Computed values

r²SCAN+rVV10 with HSE06 band edges predicts that an interstitial molybdenum atom (Mo_{i}) in zinc-blende GaSb in F-43m (remark: an unsure finite-size correction; a lower state may be missing; such peaks were too low in GaN) has a vertical emission energy for radiative electron capture by the +1 state of 0.38 eV. r²SCAN+rVV10 with HSE06 band edges predicts that Zn on W's site in 2H-WS2 in P63/mmc (remark: a lower state may be missing; such peaks were too low in GaN) has a peak photon energy emitted if hole capture by the -2 charge state is radiative of 1.03 eV. r²SCAN with HSE06 band edges predicts that molybdenum replacing gallium (MoGa) in α-GaN (remark: such peaks were too low in GaN) has a vertical emission energy for radiative electron capture by the +2 state of 1.30 eV. r²SCAN with HSE06 band edges predicts that As on Zr's site in HfZrO4 in P21 (an ordered alloy) (remark: such peaks were too low in GaN; this method missed its lab check on levels) has a vertical emission energy for radiative electron capture by the +1 state of 0.91 eV. r²SCAN with HSE06 band edges gives iridium replacing zirconium (IrZr) in tetragonal ZrO2 (remark: such peaks were too low in GaN) a peak photon energy emitted if hole capture by the -1 charge state is radiative of 2.56 eV. r²SCAN with HSE06 band edges predicts that carbon replacing aluminum (CAl) in alpha-Al2O3 (remark: such peaks were too low in GaN; this method missed its lab check on levels) has a peak photon energy emitted if hole capture by the 0 charge state is radiative of 2.61 eV. r²SCAN+rVV10 with HSE06 band edges predicts that aluminum replacing arsenic (AlAs) in α-As2Se3 (4e site, 3-fold Se coordination, ⟨d⟩ = 2.42 Å) (remark: a lower state may be missing; such peaks were too low in GaN) has a peak photon energy emitted if hole capture by the -2 charge state is radiative of 0.60 eV. r²SCAN+rVV10 with HSE06 band edges predicts that an interstitial tantalum atom (Ta_{i}) in h-BN in P63/mmc (remark: a lower state may be missing; such peaks were too low in GaN) has a peak photon energy emitted if hole capture by the 0 charge state is radiative of 2.51 eV.